Calculated properties

compound	symmetry	case	functional	remark	result
the gas-phase ion-pair formation e⁻ + ScEt2(OH) → ScEt(OH)⁺ + C2H5⁻ + e⁻	-	-	r2SCAN-D4//ωB97X-D3(BJ)	not checked against measurements	0 K thermochemical limit for the reaction 8.60 eV
layered hexagonal (held flat) Zn0.67Mg0.33O with Se on 8.33% of the anion sites	-	stress-free, one quasi-random Zn32Mg16O44Se4 cell	r2SCAN+rVV10	-	mean Bader charge on Zn atoms 1.24 e; mean Bader charge on Mg atoms 1.74 e; mean Bader charge on Se atoms -0.91 e; mean Bader charge on O atoms -1.45 e
amorphous oxide with a metal composition of In:Ga:Zn = 1:1:4	-	O atom (neighbours Zn at 1.95 Å (which has 4 O), Zn at 1.98 Å (4 O), Zn at 1.98 Å (4 O), Zn at 1.99 Å (4 O)), quenched structure 2 without defects, reorganized into a lower-energy form, spectrum broadened by 1 eV, energy scale aligned using the measured ZnO peak	r2SCAN with half a core hole	not checked against measurements; a learned potential made the glass	peak absorption cross section at the oxygen K edge (1st peak out of 3) 1.15 Mb; O K-edge XAS intensity at the top of peak 2 of 3 (as a cross section) 1.15 Mb; photoabsorption cross-section σ at the 3rd of 3 O K-edge peaks 0.57 Mb
RuTi	Pm-3m, #221	substitutional gallium on the titanium site	PBEsol on r2SCAN geometries	not checked against measurements	Ga impurity formation energy, referenced to bulk Ga and bulk Ti 0.15 eV
amorphous InGaZnO4 of low density (5.53 g/cm³)	-	O atom (of those within 4 Å) whose 1s level changes most at an O vacancy (charge 0)	r2SCAN with half a core hole	such values missed their lab check; a learned potential made the glass; some sites may ionize in a larger cell; some sites include a lasting rearrangement of the glass	O K-edge absorption onset shift relative to the same atom without the defect, maximum over 32 sites 0.69 eV; 1σ scatter of the energy shift of the O K-edge XAS onset over 32 sites 0.40 eV; ΔE_onset at the O K absorption edge (same atom, with defect minus without), mean over the 5 sites with 2 Ga + 1 Zn coordination -0.37 eV; ΔE_onset at the O K absorption edge (same atom, with defect minus without), mean over the 5 sites with 2 In + 1 Ga coordination -0.31 eV; ΔE_onset at the O K absorption edge (same atom, with defect minus without), mean over the 4 sites with 1 In + 2 Ga coordination -0.46 eV; mean change in the O K-edge absorption threshold of each atom on introducing the defect, over the 7 O atoms bonded to 1 In, 1 Ga and 1 Zn -0.44 eV
monoclinic HfO2(-111) hydroxylated to 2.3 bridged and 2.3 terminal OH groups/nm²	-	C atom (in C16H40N4Ta; bonded to 2 H, N and C; one of 6 alike) of reacted Ta(NtBu)(NEt2)3 (turned into C16H40N4Ta (with H from the slab, on O)), surface concentration Γ = 0.57 nm⁻²	PBEsol ΔSCF on r2SCAN+rVV10 geometries	its lab check passed, but had no case like this; other products may be lower	C 1s binding energy (referenced to the vacuum level of the adsorbate-free surface, calibrated to one measured line) 290.33 eV
gaseous Pb(OH)	-	name: hydroxolead	G0W0@ωB97X-D3(BJ)//ωB97X-D3(BJ)	not checked against measurements	ionisation energy of occupied level 1, counted from the highest, degenerate levels grouped 6.7 eV; ionisation energy of occupied level 2, counted from the highest, degenerate levels grouped 10.4 eV; ionisation energy of occupied level 3, counted from the highest, degenerate levels grouped 10.7 eV; ionisation energy of occupied level 4, counted from the highest, degenerate levels grouped 10.7 eV; ionisation energy of occupied level 5, counted from the highest, degenerate levels grouped 13.7 eV; ionisation energy of occupied level 6, counted from the highest, degenerate levels grouped 14.2 eV
AlEt3 adsorbed on Si(111), with one Cl on each top Si atom	-	associative (non-dissociative) adsorption at 0.87 nm⁻²	rev-vdW-DF2//r2SCAN+rVV10	not checked against measurements; counts from the monomer, though the vapour can be largely dimers	ΔE_ads (negative means binding) -0.50 eV
BiSbTe3	P2/m, #10	substitutional copper on the bismuth site, atomically ordered alloy	HSE06 + a hydrogenic model with r2SCAN's band mass	an unsure finite-size correction; spin-orbit coupling matters here, and is left out; less sure for a partly filled d or f shell; this method missed its lab check	trap level Et − Ev (0/1-) 0.00 eV; trap depth Ec − Et (0/1-) 0.63 eV; trap level Et − Ev (1-/2-) 0.00 eV; trap depth Ec − Et (1-/2-) 0.63 eV
amorphous Ga-Zn-O with Ga:Zn = 5:1	-	O atom (bonded to 2 Ga and 1 Zn; 3.49 Å from the defect) at an O vacancy (charge 0; the missing O was bonded to 3 Ga; nearest metals Ga at 1.5 Å, Ga at 1.6 Å, Ga at 2.3 Å, Ga at 3.4 Å and Ga at 3.4 Å)	r2SCAN meta-GGA	such values missed their lab check; a learned potential made the glass	¹⁷O QCC (C_Q) 4.21 MHz; η (EFG) 0.87
(101) surface of α-cristobalite SiO2 with 4.9 Q³ silanols per nm²	-	reaction O-H* + SiMe2Cl2 → O-SiMe2Cl* + HCl (first ligand exchange), periodic cell with a 1.63 nm² cross section	transition-state theory on rev-vdW-DF2//r2SCAN+rVV10	r2SCAN+rVV10 missed its lab check on barriers	common logarithm of the reaction rate in s⁻¹ per open site under 1 Torr of reactant gas at 100 °C -5.9; common logarithm of the reaction rate in s⁻¹ per open site under 1 Torr of reactant gas at 200 °C -4.6; common logarithm of the reaction rate in s⁻¹ per open site under 1 Torr of reactant gas at 300 °C -3.7; common logarithm of the reaction rate in s⁻¹ per open site under 1 Torr of reactant gas at 400 °C -3.1; common logarithm of the rate coefficient in s⁻¹ for reaction from the adsorbed state at T = 100 °C 0.5; common logarithm of the rate coefficient in s⁻¹ for reaction from the adsorbed state at T = 200 °C 3.0
MoSi2	I4/mmm	cleavage through a sheet of P on Si sites in the (001) plane, C11b structure, 2.44 P per nm² or 1 per 4 primitive cells of the plane, neutral cell, cut between atomic planes 1.33 Å apart, with Si outermost on both sides	r2SCAN+rVV10 on r2SCAN geometries	not checked against measurements	change in rigid work of separation per P atom relative to the pure crystal -1.09 eV; maximum traction under rigid separation (estimated at the r2SCAN peak-traction opening) 35.1 GPa; relative change in peak traction compared with the pure crystal, estimated at the r2SCAN peak opening -3.4 %
cadmium telluride	-	hydrogen interstitial defect paired with substitutional phosphorus on the tellurium site, charge 0, C3v symmetry, local vibrational mode: the 4th highest of 4	r2SCAN meta-GGA	the structure may be metastable in r2SCAN	H→D isotope shift of the defect's harmonic vibrational frequency -2.2 cm^-1; ν(H)/ν(D) (harmonic, H → D at the defect) 1.011
a single W adatom on Cu(111) with Ga in a quarter of its top layer	-	-	RPBE	not checked against measurements; functionals disagree on its spin; the added element's arrangement is assumed	hopping barrier along the easiest diffusion direction 0.122 eV; adatom–surface atom exchange barrier, Eex 0.434 eV
sinoite (disilicon dinitride oxide)	-	substitutional nickel on the silicon site, charge -1, spin 3/2, about C1 symmetry, nucleus: Si with 1 O at 1.63 Å and 3 N at 1.69 to 1.73 Å, 3.05 Å from the atom with the most spin	DD-PBE0 on HSE06 geometries	-	Voronoi spin population of the atom 0.009 electrons
SiCl3N(CH3)2_ad → N(CH3)2_ad + SiCl3_ad on NiSi(010) (Ni/Si-term., b < a < c)	-	-	rev-vdW-DF2	not checked against measurements	reaction energy with each species adsorbed separately -1.03 eV
Si0.5Ge0.5(100) with OH-terminated Si and H-terminated Ge on every dimer, on alternate sides of the row	-	reaction O-H* + Ti(NMe2)4 → O-Ti(NMe2)3* + HNMe2 (first ligand exchange), 1.22 nm² slab cell	r2SCAN+rVV10	one random arrangement of the alloy	ZPE shift of the forward reaction barrier, from the adsorbed state -0.07 eV; zero-point energy correction to the transition-state energy relative to the separated reactants -0.06 eV; ΔZPE_ads before reaction 0.01 eV; ZPE(separated products) − ZPE(separated reactants) 0.04 eV
(111)-oriented germanium in which every top surface atom carries one H atom	-	etch step (*Ge)2GeCl2 + HCl(g) → (*Ge)GeCl3 + *GeH (HCl breaking the Ge-Ge back bond; once the site has reacted with 1 HCl), periodic slab with a lateral area of 1.25 nm²	HSE06-D3(BJ)//r2SCAN+rVV10	not checked against measurements	adsorption energy of the pre-reaction complex (negative if exothermic) -0.29 eV; ΔE (separated reactants → product) 0.06 eV
bare Pd(111)	-	Cl atom (in Cl3Si; bonded to Si, and to Pd of the surface) of reacted Si2Cl6 (split into Cl3Si (on Pd), 2 × Cl (on Pd) and ClSi (on Pd)), coverage 0.95 per nm²	r2SCAN ΔSCF on r2SCAN+rVV10 geometries	its lab check passed, but had no case like this; other products may be lower	EB(Cl 2p3/2) (EF = 0, calibrated to one experimental line) 198.19 eV
cubic yttrium oxide	-	substitutional nitrogen on the oxygen site paired with substitutional fluorine on the oxygen site, charge -1, spin 1/2, about C1 symmetry, nucleus: N with 4 Y at 2.22 to 2.29 Å, part of the defect, 4.83 Å from the atom with the most spin	HSE06 hybrid DFT	this charge is never the stable one	smallest-magnitude principal value of the ¹⁴N hyperfine tensor 0.15 MHz; ¹⁴N HFC principal value Aii (second largest in magnitude) 0.17 MHz; ¹⁴N HFC tensor principal value of greatest magnitude 0.27 MHz; core-polarization contribution to the ¹⁴N isotropic hyperfine coupling constant 0.01 MHz
bare Mo(110) surface	-	band of the skeletal bend at CH bonded to two C and Ru (the lower in wavenumber of 2 such; 2 modes per cell) at the reacting site after the step RuCp2 → Ru(C5H5)* + C5H5*, lateral cell size 1.1 nm²	DFT (PBEsol)	not checked against measurements; the product may have lower forms	infrared intensity per cell for polarization perpendicular to the surface 0.0 km/mol
gaseous GeHBr3	-	name: tribromogermane	binary-encounter-Bethe (BEB) theory on G0W0 levels//ωB97X-D3(BJ)	not checked against measurements	electron energy E_max at peak ionization cross section 60 eV
self-trapped holes (a peroxide at charge +2) in amorphous Ga-Zn oxide (Ga:Zn = 1:5)	-	within a few angstroms of a valence-band-edge oxygen atom, originally with one gallium neighbor at 1.89 Å and zinc neighbors at 2.02, 2.08 and 2.16 Å	r2SCAN meta-GGA	a learned potential made the glass; not checked against measurements, and a related check on crystals missed; one site in one model	trap depth Ec − Et (2+/0) 1.27 eV; trap level Et − Ev (2+/0) 0.10 eV
parallel-oriented AlSe-on-PtSe2 heterobilayer (GaSe-type AlSe), AbC-AbbA	-	stacking listed bottom to top, anions in uppercase, layers strained to a common in-plane lattice constant	optB86b-vdW	not checked against measurements	potential step (top vacuum minus bottom vacuum) 271.0 mV; rigid-layer shear mode frequency 16.3 cm^-1; rigid-layer compressional mode frequency 25.7 cm^-1